Simulation summary

We ran r2SCAN+rVV10 on the (111) face of PbLu$_2$Te$_4$ [P2/m, monoclinic] and found that its surface energy γ is 0.42 J/m2.
We ran r2SCAN+rVV10 on BeP$_2$ [I4$_1$/amd, tetragonal] (temperature: 300) and found that its Γ$_{4ph}$/Γ$_{total}$ of heat-carrying phonons at 300 K (r2SCAN, BTE) is 6.7 % and its phonon mean-free-path at a normalised accumulated thermal conductivity of 0.5 at 300 K (Peierls–Boltzmann equation, r²SCAN) is 287.4 nm.
When LaPd2 [Cmcm] is calculated with DFT (r2SCAN), the cell volume per atom is 21.2 Å3/atom.
When TiCo$_6$Ge$_6$ [P6/mmm, hexagonal] is calculated with r2SCAN+DMFT at 600 K with a fixed double counting (remark: with mostly assumed scattering), the electronic contribution to the thermal conductivity of the paramagnetic phase at 600 K (DMFT) is 20.6 W/(m K).